Crystal; Space group; System; Method; Remark; Result
NiPS(010); Pca2₁; 11.0 Å slab; r2SCAN; -; "mean distance to the closest neighbouring atom 2.176 Å; separation of the film's two opposite outermost atomic planes 9.630 Å; minimum interatomic distance 2.138 Å"
Ag₅Al; P4/mmm; neutral silver-on-aluminum antisite, Ag-rich limit, 24-atom supercell; rVV10; doubtful: it includes the strain energy of another functional's geometry; defect formation energy 0.16 eV
La₂Ir₃PtSn₄; P-4m2; neutral iridium vacancy defect (5-fold site), 30-atom cell, chemical potentials of the pure elements; r2SCAN; -; defect formation energy 1.06 eV
AuAg₈; I4/mmm; -; HSE06; doubtful: it includes the strain energy of another functional's geometry; ΔH_f -0.02 eV per atom